Simulation summary

formula & case & functional & remark & result \\
\hline
hydroxyl-covered β-Ga$_{2}$O$_{3}$(010) surface bearing 5.8 terminal and 5.8 bridging OH groups nm⁻² & reaction O-In(NMe2)2* + H2O → O-In(NMe2)(OH)* + HNMe2 (co-reactant's ligand exchange; following O-H* + In(NMe2)3 → O-In(NMe2)2* + HNMe2; the grafted In is bonded to one O and two OH of the surface), periodic surface cell, 1.37 nm² & rev-vdW-DF2//r2SCAN+rVV10 & not checked against measurements & precursor-state adsorption energy before reaction (negative = bound) -0.71 eV; ΔE$_{rxn}$ from the separated reactants to the separated products, at the most favourable site found -0.66 eV; reaction energy to the adsorbed product state, referenced to the separated reactants, before desorption -1.07 eV \\
HfF$_{4}$(100) & ligand transfer F* + AlCl(CH3)2 → Cl* + AlF(CH3)2, which hands Cl to a top Hf atom (originally bonded to 6 F; already with 1 Cl in place of as many F), 1.52 nm^2 surface supercell & RPBE//r2SCAN+rVV10 & not checked against measurements & adsorption energy of the unreacted molecule (negative = exothermic) -0.40 eV; reaction energy ΔE = E(separated products) − E(separated reactants) 0.73 eV; reaction energy to the adsorbed products, referenced to the separated reactants, excluding desorption 0.08 eV; desorption energy of the volatile product 0.66 eV \\
clean InSb(110) surface & reaction AsH2C(CH3)3(g) → AsHC(CH3)3* + H* (dissociative adsorption; AsHC(CH3)3 goes to the In atom and H to the Sb atom) at two bonded surface atoms (bare In and bare Sb), periodic surface cell, 1.80 nm² & ωB97M-V//r2SCAN+rVV10 & not checked against measurements & precursor-state adsorption energy before reaction (negative = bound) -0.97 eV; reaction energy from separated reactants to product -0.65 eV \\
hydroxylated α-Al2O3(0001), with 15.3 bridging OH per nm² & reaction O-H* + FeCp2 → O-Fe(C5H5)* + CpH (first ligand exchange), 1.37 nm² cell & HSE06-D3(BJ)//r2SCAN+rVV10 & not checked against measurements & precursor-state adsorption energy before reaction (negative = bound) -0.84 eV \\